Relaxed structures from a DFT study of these cases:
- Mo(CO)6 adsorbed on a full inhibitor layer of acetic acid (bound by AcOH → C2H3O2* + ½ H2; 5.6 per nm²) on bare TiN(100)
- the reaction Mo(CO)6 → Mo(CO)5* + CO* at a full inhibitor layer of acetic acid (bound by AcOH → C2H3O2* + ½ H2; 5.6 per nm²) on bare TiN(100)
- the reaction [C2H3O2]* + Mo(CO)6 → [C2H3O2]Mo(CO)5* + CO at a full inhibitor layer of acetic acid (bound by AcOH → C2H3O2* + ½ H2; 5.6 per nm²) on bare TiN(100)
- Mo(CO)6 adsorbed on a full inhibitor layer of acetic acid (bound by AcOH → C2H3O2* + ½ H2; 5.6 per nm²), less one molecule per cell, on bare TiN(100)
- the reaction [C2H3O2]* + Mo(CO)6 → [C2H3O2]Mo(CO)5* + CO at a full inhibitor layer of acetic acid (bound by AcOH → C2H3O2* + ½ H2; 5.6 per nm²), less one molecule per cell, on bare TiN(100)
- the reaction Mo(CO)6 → Mo(CO)5* + CO* at a full inhibitor layer of acetic acid (bound by AcOH → C2H3O2* + ½ H2; 5.6 per nm²), less one molecule per cell, on bare TiN(100)

They can include metastable forms and reference structures, such as a clean host or a free molecule. Learned potentials proposed many of the starting structures, and made any amorphous part.

A slab (C26H30MoN80O26Ti80), relaxed in r2SCAN+rVV10 with the first 80 atoms held:
243
Lattice="13.3585 0 0 0 13.3585 0 0 0 30" pbc="T T F"
N 0 0 6
N 6.679 0 6
Ti 4.676 0.668 6
Ti 11.355 0.668 6
N 2.672 1.336 6
N 9.351 1.336 6
Ti 0.668 2.004 6
Ti 7.347 2.004 6
N 5.343 2.672 6
N 12.023 2.672 6
Ti 3.34 3.34 6
Ti 10.019 3.34 6
N 1.336 4.008 6
N 8.015 4.008 6
Ti 6.011 4.676 6
Ti 12.691 4.676 6
N 4.008 5.343 6
N 10.687 5.343 6
Ti 2.004 6.011 6
Ti 8.683 6.011 6
N 0 6.679 6
N 6.679 6.679 6
Ti 4.676 7.347 6
Ti 11.355 7.347 6
N 2.672 8.015 6
N 9.351 8.015 6
Ti 0.668 8.683 6
Ti 7.347 8.683 6
N 5.343 9.351 6
N 12.023 9.351 6
Ti 3.34 10.019 6
Ti 10.019 10.019 6
N 1.336 10.687 6
N 8.015 10.687 6
Ti 6.011 11.355 6
Ti 12.691 11.355 6
N 4.008 12.023 6
N 10.687 12.023 6
Ti 2.004 12.691 6
Ti 8.683 12.691 6
Ti 0 0 8.112
Ti 6.679 0 8.112
N 4.676 0.668 8.112
N 11.355 0.668 8.112
Ti 2.672 1.336 8.112
Ti 9.351 1.336 8.112
N 0.668 2.004 8.112
N 7.347 2.004 8.112
Ti 5.343 2.672 8.112
Ti 12.023 2.672 8.112
N 3.34 3.34 8.112
N 10.019 3.34 8.112
Ti 1.336 4.008 8.112
Ti 8.015 4.008 8.112
N 6.011 4.676 8.112
N 12.691 4.676 8.112
Ti 4.008 5.343 8.112
Ti 10.687 5.343 8.112
N 2.004 6.011 8.112
N 8.683 6.011 8.112
Ti 0 6.679 8.112
Ti 6.679 6.679 8.112
N 4.676 7.347 8.112
N 11.355 7.347 8.112
Ti 2.672 8.015 8.112
Ti 9.351 8.015 8.112
N 0.668 8.683 8.112
N 7.347 8.683 8.112
Ti 5.343 9.351 8.112
Ti 12.023 9.351 8.112
N 3.34 10.019 8.112
N 10.019 10.019 8.112
Ti 1.336 10.687 8.112
Ti 8.015 10.687 8.112
N 6.011 11.355 8.112
N 12.691 11.355 8.112
Ti 4.008 12.023 8.112
Ti 10.687 12.023 8.112
N 2.004 12.691 8.112
N 8.683 12.691 8.112
Ti 4.674 0.667 10.223
Ti 11.359 0.665 10.222
Ti 0.659 2.005 10.224
Ti 7.353 1.995 10.218
N 5.345 2.67 10.247
Ti 3.337 3.34 10.225
Ti 10.02 3.34 10.226
Ti 6.011 4.676 10.206
Ti 12.692 4.68 10.241
Ti 2.004 6.014 10.229
Ti 8.685 6.006 10.22
N 6.676 6.68 10.248
Ti 11.363 7.348 10.228
Ti 4.665 7.358 10.222
Ti 0.66 8.672 10.23
Ti 7.345 8.68 10.223
Ti 3.355 10.017 10.238
Ti 10.018 10.008 10.22
N 1.339 10.691 10.245
Ti 6.008 11.356 10.219
Ti 12.68 11.362 10.218
N 10.683 12.02 10.25
Ti 2.012 12.713 10.226
Ti 8.686 12.687 10.228
N 0.004 0 10.259
N 2.671 1.344 10.255
N 9.355 1.333 10.259
N 12.02 2.675 10.26
N 1.334 4.008 10.264
N 8.015 4.003 10.252
N 4.007 5.347 10.254
N 10.689 5.344 10.26
N 0.002 6.677 10.263
N 2.667 8.021 10.266
N 9.352 8.008 10.255
N 5.346 9.352 10.26
N 12.023 9.354 10.264
N 8.015 10.684 10.253
N 4.006 12.024 10.261
N 6.681 13.356 10.254
N 6.011 4.674 12.234
Ti 1.347 10.7 12.237
N 6.015 11.353 12.243
N 11.358 0.645 12.28
N 4.665 0.699 12.284
N 0.646 2.004 12.281
N 7.362 1.973 12.281
Ti 5.347 2.675 12.349
N 3.371 3.358 12.292
N 10 3.364 12.282
N 2.02 5.987 12.285
N 8.652 5.992 12.289
N 4.66 7.376 12.286
N 11.379 7.362 12.302
N 7.362 8.646 12.279
N 0.653 8.72 12.311
N 9.993 9.999 12.275
N 12.714 11.356 12.274
N 2.018 12.694 12.341
Ti 2.67 1.346 12.368
Ti 9.355 1.318 12.378
Ti 12.015 2.67 12.373
Ti 1.338 4.002 12.383
Ti 8.004 4.002 12.358
N 12.69 4.674 12.361
Ti 4.02 5.348 12.36
Ti 10.686 5.346 12.376
Ti 0 6.691 12.385
Ti 6.674 6.674 12.35
Ti 2.663 8.031 12.394
Ti 9.348 7.99 12.368
Ti 5.342 9.358 12.383
Ti 12.022 9.37 12.393
N 3.338 10.026 12.388
Ti 8.02 10.678 12.362
Ti 4.009 12.034 12.385
Ti 10.691 12.024 12.358
N 8.682 12.685 12.356
Ti 0.005 13.349 12.409
Ti 6.685 13.354 12.367
O 10.781 11.712 14.342
O 13.348 0 14.351
O 9.655 1.548 14.384
O 2.579 1.68 14.382
O 11.648 2.583 14.377
O 5.672 2.792 14.363
O 1.578 3.692 14.398
O 7.681 3.799 14.387
O 4.356 5.52 14.384
O 10.476 5.645 14.379
O 6.362 6.531 14.364
O 0.354 6.75 14.383
O 9.46 7.65 14.395
O 2.352 7.769 14.395
O 5.759 9.455 14.376
O 11.742 9.687 14.403
O 7.768 10.449 14.366
O 4.346 12.221 14.385
O 6.361 13.212 14.368
C 10.589 2.191 14.948
C 6.713 3.207 14.95
C 1.441 7.076 14.943
C 6.827 9.825 14.943
C 11.102 10.641 14.937
C 2.181 2.732 14.962
C 5.344 6.069 14.956
C 9.926 6.621 14.968
C 5.348 12.737 14.961
C 0.196 12.95 15.535
O 0.618 11.799 15.786
H 13.122 1.57 16.203
H 2.428 5.731 16.171
C 1.708 6.54 16.313
C 10.391 2.568 16.384
C 2.496 2.873 16.422
C 6.818 2.938 16.422
H 9.694 3.409 16.382
C 5.298 6.209 16.448
H 7.557 8.511 16.383
C 7.027 9.468 16.382
C 10.674 10.537 16.365
H 7.384 2.009 16.533
H 3.426 3.446 16.483
C 9.787 6.511 16.457
O 3.775 9.419 16.502
H 9.769 11.124 16.505
C 5.326 12.806 16.457
C 13.214 0.572 16.622
H 4.723 0.311 16.744
H 8.933 5.856 16.655
H 4.77 7.14 16.669
H 10.527 9.5 16.651
H 11.321 2.888 16.844
H 0.801 6.145 16.76
C 2.817 9.958 16.824
H 9.934 1.75 16.94
H 2.66 1.902 16.884
H 5.835 2.796 16.864
H 1.719 3.43 16.94
H 7.364 3.731 16.931
H 4.746 5.39 16.905
H 10.676 6.049 16.882
H 6.303 6.279 16.86
H 9.603 7.478 16.916
H 6.079 9.342 16.894
H 7.654 10.203 16.88
H 4.848 11.92 16.87
H 6.331 12.93 16.853
H 2.167 7.291 16.953
H 11.462 10.957 16.995
H 12.252 0.282 17.056
O 12.713 8.241 17.31
H 0.59 0.547 17.424
C 0.009 9.181 17.353
Mo 1.193 10.814 17.727
C 2.353 12.355 18.374
O 2.999 13.182 18.844
C 13.059 11.571 18.885
C 1.77 9.851 19.331
O 12.269 11.953 19.627
O 2.119 9.272 20.269
O 8.137 1.139 21.428
C 8.366 1.945 22.181

A slab (C25H30MoN80O25Ti80), relaxed in r2SCAN+rVV10 with the first 80 atoms held:
241
Lattice="13.3585 0 0 0 13.3585 0 0 0 30" pbc="T T F"
N 0 0 6
N 6.679 0 6
Ti 4.676 0.668 6
Ti 11.355 0.668 6
N 2.672 1.336 6
N 9.351 1.336 6
Ti 0.668 2.004 6
Ti 7.347 2.004 6
N 5.343 2.672 6
N 12.023 2.672 6
Ti 3.34 3.34 6
Ti 10.019 3.34 6
N 1.336 4.008 6
N 8.015 4.008 6
Ti 6.011 4.676 6
Ti 12.691 4.676 6
N 4.008 5.343 6
N 10.687 5.343 6
Ti 2.004 6.011 6
Ti 8.683 6.011 6
N 0 6.679 6
N 6.679 6.679 6
Ti 4.676 7.347 6
Ti 11.355 7.347 6
N 2.672 8.015 6
N 9.351 8.015 6
Ti 0.668 8.683 6
Ti 7.347 8.683 6
N 5.343 9.351 6
N 12.023 9.351 6
Ti 3.34 10.019 6
Ti 10.019 10.019 6
N 1.336 10.687 6
N 8.015 10.687 6
Ti 6.011 11.355 6
Ti 12.691 11.355 6
N 4.008 12.023 6
N 10.687 12.023 6
Ti 2.004 12.691 6
Ti 8.683 12.691 6
Ti 0 0 8.112
Ti 6.679 0 8.112
N 4.676 0.668 8.112
N 11.355 0.668 8.112
Ti 2.672 1.336 8.112
Ti 9.351 1.336 8.112
N 0.668 2.004 8.112
N 7.347 2.004 8.112
Ti 5.343 2.672 8.112
Ti 12.023 2.672 8.112
N 3.34 3.34 8.112
N 10.019 3.34 8.112
Ti 1.336 4.008 8.112
Ti 8.015 4.008 8.112
N 6.011 4.676 8.112
N 12.691 4.676 8.112
Ti 4.008 5.343 8.112
Ti 10.687 5.343 8.112
N 2.004 6.011 8.112
N 8.683 6.011 8.112
Ti 0 6.679 8.112
Ti 6.679 6.679 8.112
N 4.676 7.347 8.112
N 11.355 7.347 8.112
Ti 2.672 8.015 8.112
Ti 9.351 8.015 8.112
N 0.668 8.683 8.112
N 7.347 8.683 8.112
Ti 5.343 9.351 8.112
Ti 12.023 9.351 8.112
N 3.34 10.019 8.112
N 10.019 10.019 8.112
Ti 1.336 10.687 8.112
Ti 8.015 10.687 8.112
N 6.011 11.355 8.112
N 12.691 11.355 8.112
Ti 4.008 12.023 8.112
Ti 10.687 12.023 8.112
N 2.004 12.691 8.112
N 8.683 12.691 8.112
Ti 4.674 0.667 10.223
Ti 11.359 0.665 10.223
Ti 0.659 2.005 10.224
Ti 7.354 1.995 10.218
N 5.345 2.67 10.248
Ti 3.337 3.34 10.226
Ti 10.02 3.341 10.226
Ti 6.011 4.676 10.206
Ti 12.692 4.68 10.241
Ti 2.004 6.014 10.229
Ti 8.685 6.006 10.22
N 6.676 6.68 10.248
Ti 11.363 7.347 10.228
Ti 4.665 7.358 10.222
Ti 0.66 8.672 10.229
Ti 7.345 8.68 10.223
Ti 3.356 10.017 10.238
Ti 10.019 10.008 10.22
N 1.339 10.691 10.244
Ti 6.008 11.356 10.219
Ti 12.679 11.363 10.217
Ti 2.012 12.713 10.227
Ti 8.686 12.687 10.229
N 0.004 0 10.26
N 2.671 1.344 10.255
N 9.355 1.333 10.259
N 12.02 2.675 10.26
N 1.334 4.008 10.265
N 8.015 4.003 10.252
N 4.007 5.347 10.254
N 10.689 5.344 10.261
N 0.002 6.676 10.262
N 2.667 8.021 10.265
N 9.352 8.008 10.255
N 5.346 9.352 10.259
N 12.023 9.353 10.263
N 8.016 10.684 10.253
N 4.006 12.024 10.261
N 10.683 12.02 10.251
N 6.681 13.356 10.254
N 6.011 4.674 12.235
Ti 1.347 10.7 12.235
N 6.015 11.354 12.243
N 11.358 0.644 12.281
N 4.666 0.699 12.284
N 0.646 2.004 12.282
N 7.362 1.973 12.28
Ti 5.347 2.675 12.349
N 3.372 3.358 12.291
N 10 3.364 12.283
N 2.02 5.988 12.287
N 8.651 5.992 12.289
N 4.66 7.377 12.285
N 11.379 7.362 12.301
N 7.362 8.647 12.28
N 0.654 8.72 12.309
N 9.994 9.998 12.276
N 12.714 11.356 12.272
N 2.018 12.694 12.341
Ti 2.67 1.346 12.368
Ti 9.355 1.318 12.377
Ti 12.015 2.671 12.373
Ti 1.338 4.002 12.383
Ti 8.004 4.002 12.358
N 12.69 4.675 12.362
Ti 4.019 5.348 12.36
Ti 10.684 5.347 12.379
Ti 0.001 6.691 12.385
Ti 6.674 6.673 12.351
Ti 2.663 8.032 12.393
Ti 9.347 7.992 12.367
Ti 5.342 9.358 12.382
Ti 12.023 9.368 12.39
N 3.338 10.026 12.386
Ti 8.02 10.678 12.362
Ti 4.01 12.035 12.385
Ti 10.691 12.021 12.361
N 8.683 12.684 12.357
Ti 0.004 13.349 12.412
Ti 6.686 13.354 12.366
O 10.787 11.702 14.347
O 9.655 1.543 14.382
O 2.584 1.684 14.384
O 11.646 2.582 14.377
O 5.671 2.794 14.364
O 1.583 3.696 14.398
O 7.681 3.798 14.386
O 4.353 5.524 14.385
O 10.479 5.654 14.381
O 6.36 6.534 14.363
O 0.351 6.761 14.385
O 9.467 7.661 14.391
O 2.35 7.779 14.394
O 5.755 9.457 14.377
O 11.762 9.683 14.401
O 7.765 10.451 14.366
O 4.349 12.224 14.387
O 6.363 13.215 14.366
O 13.35 13.349 14.352
C 10.589 2.186 14.948
C 1.435 7.094 14.946
C 6.822 9.829 14.943
C 11.127 10.637 14.941
C 2.197 2.742 14.961
C 6.71 3.213 14.951
C 5.34 6.076 14.956
C 9.954 6.645 14.97
C 5.35 12.743 14.961
C 0.215 12.985 15.547
O 0.633 11.841 15.834
H 13.163 1.631 16.151
H 2.395 5.747 16.19
C 1.696 6.575 16.324
C 10.391 2.553 16.387
C 2.541 2.901 16.412
C 6.808 2.962 16.426
H 9.657 3.362 16.393
H 3.455 3.501 16.446
C 5.294 6.228 16.447
H 7.466 8.478 16.39
C 7.015 9.474 16.384
C 10.732 10.536 16.379
C 9.918 6.588 16.467
O 3.755 9.456 16.52
H 9.809 11.091 16.53
C 5.331 12.823 16.455
C 13.258 0.647 16.604
H 7.366 2.031 16.553
H 4.767 0.358 16.734
H 4.797 7.178 16.659
H 10.63 9.498 16.683
H 11.312 2.909 16.838
H 9.362 5.699 16.771
H 0.783 6.207 16.782
H 10.937 6.484 16.842
H 9.972 1.716 16.945
H 2.741 1.939 16.877
H 5.821 2.833 16.866
H 1.76 3.44 16.944
H 7.356 3.758 16.927
H 4.715 5.432 16.91
H 6.3 6.267 16.86
H 2.177 7.325 16.948
H 9.458 7.477 16.891
H 6.066 9.424 16.908
C 2.825 10.024 16.875
H 7.702 10.165 16.867
H 4.816 11.963 16.878
H 6.341 12.91 16.85
H 11.516 10.996 16.986
H 12.303 0.379 17.065
H 0.649 0.645 17.392
O 12.793 8.302 17.535
C 0.068 9.259 17.52
Mo 1.233 10.917 17.799
C 2.397 12.479 18.392
O 3.048 13.311 18.848
C 13.092 11.707 18.93
C 1.844 10.012 19.428
O 12.288 12.103 19.648
O 2.212 9.476 20.383

A slab (C24H27MoN80O24Ti80), relaxed in r2SCAN+rVV10 with the first 80 atoms held:
236
Lattice="13.3585 0 0 0 13.3585 0 0 0 30" pbc="T T F"
N 0 0 6
N 6.679 0 6
Ti 4.676 0.668 6
Ti 11.355 0.668 6
N 2.672 1.336 6
N 9.351 1.336 6
Ti 0.668 2.004 6
Ti 7.347 2.004 6
N 5.343 2.672 6
N 12.023 2.672 6
Ti 3.34 3.34 6
Ti 10.019 3.34 6
N 1.336 4.008 6
N 8.015 4.008 6
Ti 6.011 4.676 6
Ti 12.691 4.676 6
N 4.008 5.343 6
N 10.687 5.343 6
Ti 2.004 6.011 6
Ti 8.683 6.011 6
N 0 6.679 6
N 6.679 6.679 6
Ti 4.676 7.347 6
Ti 11.355 7.347 6
N 2.672 8.015 6
N 9.351 8.015 6
Ti 0.668 8.683 6
Ti 7.347 8.683 6
N 5.343 9.351 6
N 12.023 9.351 6
Ti 3.34 10.019 6
Ti 10.019 10.019 6
N 1.336 10.687 6
N 8.015 10.687 6
Ti 6.011 11.355 6
Ti 12.691 11.355 6
N 4.008 12.023 6
N 10.687 12.023 6
Ti 2.004 12.691 6
Ti 8.683 12.691 6
Ti 0 0 8.112
Ti 6.679 0 8.112
N 4.676 0.668 8.112
N 11.355 0.668 8.112
Ti 2.672 1.336 8.112
Ti 9.351 1.336 8.112
N 0.668 2.004 8.112
N 7.347 2.004 8.112
Ti 5.343 2.672 8.112
Ti 12.023 2.672 8.112
N 3.34 3.34 8.112
N 10.019 3.34 8.112
Ti 1.336 4.008 8.112
Ti 8.015 4.008 8.112
N 6.011 4.676 8.112
N 12.691 4.676 8.112
Ti 4.008 5.343 8.112
Ti 10.687 5.343 8.112
N 2.004 6.011 8.112
N 8.683 6.011 8.112
Ti 0 6.679 8.112
Ti 6.679 6.679 8.112
N 4.676 7.347 8.112
N 11.355 7.347 8.112
Ti 2.672 8.015 8.112
Ti 9.351 8.015 8.112
N 0.668 8.683 8.112
N 7.347 8.683 8.112
Ti 5.343 9.351 8.112
Ti 12.023 9.351 8.112
N 3.34 10.019 8.112
N 10.019 10.019 8.112
Ti 1.336 10.687 8.112
Ti 8.015 10.687 8.112
N 6.011 11.355 8.112
N 12.691 11.355 8.112
Ti 4.008 12.023 8.112
Ti 10.687 12.023 8.112
N 2.004 12.691 8.112
N 8.683 12.691 8.112
Ti 4.673 0.668 10.215
Ti 11.356 0.662 10.249
N 2.672 1.343 10.249
N 9.354 1.333 10.241
Ti 0.667 2.005 10.225
Ti 7.352 1.998 10.221
N 5.344 2.672 10.235
N 12.02 2.672 10.24
Ti 3.339 3.35 10.213
Ti 6.018 4.677 10.211
Ti 12.692 4.681 10.245
Ti 2.001 6.017 10.226
Ti 8.683 5.999 10.231
Ti 11.359 7.342 10.232
Ti 4.668 7.357 10.224
Ti 0.666 8.693 10.231
Ti 7.35 8.672 10.228
Ti 3.34 10.023 10.236
Ti 10.015 10.011 10.224
Ti 6.011 11.35 10.216
Ti 12.691 11.359 10.217
Ti 2.007 12.697 10.222
Ti 8.681 12.68 10.233
N 6.679 13.355 10.249
N 0.001 0.003 10.255
Ti 10.017 3.344 10.257
N 1.334 4.011 10.257
N 8.016 4 10.265
N 10.687 5.341 10.264
N 4.009 5.35 10.251
N 0.002 6.684 10.262
N 6.677 6.678 10.254
N 2.668 8.022 10.261
N 9.352 8.005 10.264
N 5.343 9.351 10.258
N 12.021 9.352 10.26
N 1.339 10.693 10.258
N 8.014 10.679 10.254
N 4.008 12.024 10.256
N 10.684 12.019 10.252
N 6.009 4.672 12.244
N 6.012 11.354 12.247
N 12.689 11.363 12.248
N 4.666 0.698 12.277
Ti 9.347 1.312 12.285
N 0.659 1.995 12.287
N 7.349 1.971 12.282
Ti 5.343 2.669 12.326
Ti 12.033 2.676 12.285
N 3.365 3.36 12.279
N 2.018 5.994 12.291
N 8.653 5.984 12.312
N 4.659 7.377 12.288
N 11.382 7.362 12.293
N 7.359 8.642 12.293
N 0.654 8.723 12.303
N 9.991 9.996 12.286
N 2.035 12.717 12.284
N 8.673 12.672 12.345
N 11.361 0.654 12.367
Ti 2.67 1.358 12.356
N 10.008 3.34 12.377
Ti 1.353 4.01 12.367
Ti 8 3.982 12.388
N 12.701 4.684 12.35
Ti 4.017 5.35 12.355
Ti 10.672 5.328 12.379
Ti 0.004 6.684 12.378
Ti 6.674 6.665 12.361
Ti 2.662 8.034 12.377
Ti 9.347 7.986 12.38
Ti 5.343 9.357 12.37
Ti 12.02 9.374 12.373
N 3.343 10.03 12.366
Ti 1.341 10.705 12.372
Ti 8.017 10.673 12.364
Ti 4.015 12.042 12.366
Ti 10.685 12.025 12.36
Ti 6.674 13.349 12.351
Ti 13.35 13.355 12.368
O 5.572 2.792 14.335
O 2.578 1.696 14.394
O 1.559 3.702 14.387
O 7.606 3.744 14.444
O 4.315 5.546 14.384
O 10.617 5.681 14.397
O 6.323 6.556 14.382
O 0.333 6.848 14.395
O 9.6 7.685 14.416
O 2.348 7.846 14.393
O 5.706 9.484 14.394
O 11.798 9.708 14.401
O 7.734 10.452 14.38
O 1.236 11.069 14.376
O 10.774 11.707 14.373
O 4.328 12.264 14.39
O 0.239 13.082 14.396
O 6.354 13.238 14.378
O 12.116 2.741 14.504
O 9.287 1.232 14.552
C 10.309 6.779 14.947
C 0.894 12.147 14.944
C 2.129 2.73 14.964
C 6.567 3.244 14.967
C 5.268 6.156 14.951
C 1.363 7.305 14.972
C 6.762 9.884 14.959
C 11.155 10.65 14.952
C 5.319 12.805 14.96
C 9.616 1.508 15.622
C 11.722 2.671 15.585
H 11.653 7.833 16.131
C 10.899 7.061 16.296
C 5.112 6.468 16.411
C 6.905 9.642 16.434
H 9.992 9.719 16.417
C 10.766 10.487 16.391
C 1.342 12.322 16.364
H 2.432 12.274 16.356
C 2.296 2.847 16.453
C 6.484 3.158 16.466
C 1.443 7.154 16.463
H 4.576 7.419 16.468
H 7.474 8.714 16.549
C 5.248 12.957 16.453
H 3.058 3.608 16.637
H 4.556 0.417 16.668
H 1.973 6.218 16.662
H 11.376 6.174 16.704
H 7.235 2.45 16.822
H 5.498 2.814 16.766
H 10.362 11.414 16.786
H 1.009 13.272 16.77
H 2.609 1.904 16.894
H 1.368 3.197 16.909
H 6.705 4.123 16.916
H 4.513 5.709 16.912
H 6.081 6.584 16.892
H 0.451 7.084 16.903
H 2.013 7.971 16.901
H 5.935 9.517 16.909
H 7.472 10.447 16.9
H 4.844 12.052 16.906
H 6.224 13.196 16.87
H 10.15 7.451 16.983
H 11.607 10.142 16.992
H 0.977 11.497 16.978
C 9.556 4.05 17.104
O 8.953 5.018 17.147
Mo 10.599 2.285 17.245
C 11.58 0.546 17.709
O 12.097 12.956 18.081
C 11.864 3.247 18.538
C 9.214 1.714 18.646
O 12.606 3.801 19.21
O 8.416 1.376 19.394

A slab (C24H27MoN80O24Ti80), relaxed in r2SCAN+rVV10 with the first 80 atoms held:
236
Lattice="13.3585 0 0 0 13.3585 0 0 0 30" pbc="T T F"
N 0 0 6
N 6.679 0 6
Ti 4.676 0.668 6
Ti 11.355 0.668 6
N 2.672 1.336 6
N 9.351 1.336 6
Ti 0.668 2.004 6
Ti 7.347 2.004 6
N 5.343 2.672 6
N 12.023 2.672 6
Ti 3.34 3.34 6
Ti 10.019 3.34 6
N 1.336 4.008 6
N 8.015 4.008 6
Ti 6.011 4.676 6
Ti 12.691 4.676 6
N 4.008 5.343 6
N 10.687 5.343 6
Ti 2.004 6.011 6
Ti 8.683 6.011 6
N 0 6.679 6
N 6.679 6.679 6
Ti 4.676 7.347 6
Ti 11.355 7.347 6
N 2.672 8.015 6
N 9.351 8.015 6
Ti 0.668 8.683 6
Ti 7.347 8.683 6
N 5.343 9.351 6
N 12.023 9.351 6
Ti 3.34 10.019 6
Ti 10.019 10.019 6
N 1.336 10.687 6
N 8.015 10.687 6
Ti 6.011 11.355 6
Ti 12.691 11.355 6
N 4.008 12.023 6
N 10.687 12.023 6
Ti 2.004 12.691 6
Ti 8.683 12.691 6
Ti 0 0 8.112
Ti 6.679 0 8.112
N 4.676 0.668 8.112
N 11.355 0.668 8.112
Ti 2.672 1.336 8.112
Ti 9.351 1.336 8.112
N 0.668 2.004 8.112
N 7.347 2.004 8.112
Ti 5.343 2.672 8.112
Ti 12.023 2.672 8.112
N 3.34 3.34 8.112
N 10.019 3.34 8.112
Ti 1.336 4.008 8.112
Ti 8.015 4.008 8.112
N 6.011 4.676 8.112
N 12.691 4.676 8.112
Ti 4.008 5.343 8.112
Ti 10.687 5.343 8.112
N 2.004 6.011 8.112
N 8.683 6.011 8.112
Ti 0 6.679 8.112
Ti 6.679 6.679 8.112
N 4.676 7.347 8.112
N 11.355 7.347 8.112
Ti 2.672 8.015 8.112
Ti 9.351 8.015 8.112
N 0.668 8.683 8.112
N 7.347 8.683 8.112
Ti 5.343 9.351 8.112
Ti 12.023 9.351 8.112
N 3.34 10.019 8.112
N 10.019 10.019 8.112
Ti 1.336 10.687 8.112
Ti 8.015 10.687 8.112
N 6.011 11.355 8.112
N 12.691 11.355 8.112
Ti 4.008 12.023 8.112
Ti 10.687 12.023 8.112
N 2.004 12.691 8.112
N 8.683 12.691 8.112
Ti 4.673 0.666 10.216
Ti 11.37 0.66 10.24
N 9.354 1.332 10.239
Ti 0.665 2.008 10.228
Ti 7.338 2.001 10.212
N 5.342 2.672 10.237
N 12.021 2.673 10.235
Ti 3.342 3.349 10.217
Ti 10.023 3.358 10.247
Ti 6.019 4.678 10.212
Ti 2 6.015 10.227
Ti 8.681 5.999 10.231
Ti 11.359 7.339 10.233
Ti 4.668 7.356 10.226
Ti 0.668 8.692 10.229
Ti 7.35 8.676 10.229
Ti 3.342 10.023 10.235
Ti 10.016 10.013 10.223
Ti 6.011 11.351 10.217
Ti 12.689 11.358 10.218
Ti 2.003 12.699 10.223
Ti 8.677 12.668 10.227
N 0.003 0.002 10.256
N 2.672 1.343 10.251
N 1.335 4.01 10.259
N 8.017 4 10.264
Ti 12.692 4.678 10.251
N 4.009 5.349 10.252
N 10.688 5.344 10.266
N 0.002 6.683 10.263
N 6.677 6.679 10.255
N 2.668 8.021 10.26
N 9.352 8.006 10.262
N 5.344 9.351 10.259
N 12.021 9.351 10.258
N 1.339 10.693 10.257
N 8.013 10.678 10.254
N 4.007 12.024 10.254
N 10.684 12.02 10.254
N 6.68 13.355 10.25
Ti 9.354 1.319 12.223
N 6.013 4.67 12.247
N 6.012 11.355 12.246
N 12.689 11.363 12.247
N 4.667 0.699 12.276
N 0.656 1.994 12.291
N 7.359 1.967 12.282
Ti 5.345 2.67 12.33
Ti 12.025 2.674 12.283
N 3.365 3.359 12.284
N 2.018 5.993 12.293
N 8.654 5.983 12.314
N 4.66 7.377 12.289
N 11.382 7.363 12.293
N 7.359 8.643 12.294
N 0.656 8.722 12.3
N 9.991 9.998 12.287
N 2.035 12.717 12.284
N 11.348 0.66 12.37
Ti 2.67 1.359 12.359
N 10.006 3.328 12.379
Ti 1.347 4.006 12.371
Ti 8.006 3.977 12.387
N 12.699 4.682 12.36
Ti 4.015 5.348 12.355
Ti 10.674 5.336 12.383
Ti 0.008 6.682 12.38
Ti 6.675 6.661 12.363
Ti 2.663 8.036 12.376
Ti 9.342 7.992 12.375
Ti 5.345 9.356 12.372
Ti 12.018 9.369 12.363
N 3.343 10.03 12.365
Ti 1.342 10.704 12.369
Ti 8.019 10.676 12.365
Ti 4.013 12.042 12.363
Ti 10.679 12.025 12.367
N 8.68 12.686 12.363
Ti 6.68 13.351 12.358
Ti 13.353 13.355 12.367
O 5.586 2.791 14.343
O 2.587 1.701 14.398
O 1.55 3.698 14.395
O 7.641 3.699 14.444
O 4.311 5.546 14.384
O 10.62 5.715 14.411
O 6.323 6.549 14.385
O 0.332 6.856 14.398
O 9.579 7.708 14.397
O 2.348 7.853 14.394
O 5.711 9.486 14.4
O 11.852 9.708 14.396
O 7.736 10.462 14.375
O 1.246 11.067 14.375
O 10.826 11.707 14.379
O 4.311 12.256 14.383
O 0.249 13.079 14.397
O 6.334 13.237 14.377
O 12.019 2.688 14.513
C 5.259 6.165 14.95
C 10.296 6.817 14.943
C 0.904 12.143 14.944
C 2.152 2.741 14.966
C 6.597 3.215 14.971
C 1.358 7.324 14.974
C 6.769 9.893 14.959
C 11.315 10.702 14.965
C 5.298 12.802 14.955
C 11.663 2.673 15.605
H 11.632 7.9 16.099
O 8.921 0.357 16.204
C 10.867 7.144 16.289
C 2.399 2.894 16.44
C 5.085 6.514 16.399
H 4.582 7.485 16.418
C 6.924 9.661 16.434
C 1.313 12.303 16.378
C 5.217 12.952 16.448
C 6.514 3.141 16.473
H 3.268 3.549 16.546
C 1.419 7.198 16.469
H 7.517 8.749 16.55
C 11.222 10.692 16.465
H 2.353 11.993 16.47
H 4.482 0.373 16.661
C 9.588 1.159 16.665
H 1.842 6.215 16.695
H 11.33 6.275 16.747
H 10.244 10.282 16.73
H 1.185 13.331 16.703
H 5.601 2.634 16.771
H 2.617 1.937 16.909
H 7.378 2.613 16.874
H 1.553 3.383 16.922
H 6.532 4.149 16.887
H 4.449 5.791 16.905
H 6.048 6.613 16.896
H 0.423 7.238 16.903
H 10.11 7.578 16.942
H 2.066 7.963 16.894
H 5.961 9.517 16.917
H 11.994 10.065 16.907
H 7.474 10.485 16.889
H 11.278 11.709 16.851
H 4.857 12.027 16.897
H 6.181 13.235 16.865
O 8.883 5.047 16.983
H 0.709 11.647 17.008
C 9.585 4.152 17.064
Mo 10.852 2.577 17.475
C 12.077 1.081 18.145
C 12.209 3.934 18.191
O 12.723 0.265 18.619
O 12.986 4.68 18.576
C 9.873 2.451 19.274
O 9.303 2.376 20.262
